Computed values

Task: estimate the DFT (PBEsol) result for the WPt4 (110) surface [I4/m] (4.4 Å thick film).
Answer: surface energy per unit area 2.6 J m⁻²

Task: estimate the r²SCAN+SOC result for the α-Rb2Te (001) surface [Pnma] (10.9 Å thick film) (remark: doubtful: it includes the strain energy of another functional's geometry).
Answer: surface energy per unit area 0.2 J m⁻²

Task: estimate the DFT (PBEsol) result for the (100) surface of Al5P2Sb3 [I-4m2] (4.2 Å film).
Answer: surface energy per unit area 0.6 J m⁻²

Task: estimate the DFT (r2SCAN) result for the MgLaSi2 (110) surface [I41/amd] (4.5 Å thick film).
Answer: surface energy per unit area 1.1 J m⁻²

Task: estimate the DFT (PBEsol) result for the Fe5Si (101) surface [P4/mmm] (10.6 Å thick film).
Answer: surface energy per unit area 2.9 J m⁻²

Task: estimate the DFT (r2SCAN) result for the BeCdSe2 (100) surface [Pmn21] (9.7 Å thick film).
Answer: surface energy per unit area 0.3 J m⁻²

Task: estimate the PET-OMAD-S (machine-learned potential) result for the In3P2As (100) surface [C2] (18.9 Å thick film).
Answer: surface energy per unit area 0.6 J m⁻²

Task: estimate the PET-OMat-S (machine-learned potential) result for the (110) surface of Ti2MoFe [P4/mmm] (6.4 Å film).
Answer: surface energy per unit area 2.3 J m⁻²